- orthorhombic Sc$_{4}$Se$_{3}$SCl$_{4}$ (#42), (001) in-plane biaxial strain of +2%: DD-RSH-CAM computed minimum direct band gap 3.471 eV
- orthorhombic ZrTiNbGa (#35): DFT (r2SCAN) electronic density of states near the Fermi level (within about 0.4 eV) 1.040 states/eV per atom, frequency of the highest optical mode at Γ in the computed cell 241.0 1/cm